hexagonal TaN (space group P-62m, no. 189), (11-20) surface plane, ε-phase structure, 15.6 Å slab, relaxed in the 1×1 cell, cut between atomic planes 1.58 Å apart, with N outermost on one side and Ta on the other, on the side cut with N outermost, for the Ta atom 0.61 Å below the outermost atom by r2SCAN (remark: may depend on the slab's thickness; r2SCAN probably overstates the clean faces' magnetism; the clean faces are a reconstruction, which may need heat to form) => outward displacement from the bulk site 0.02 Å, lateral displacement from the bulk site 1.45 Å, Bader charge 2.06 e, shortest Ta-N distance 2.171 Å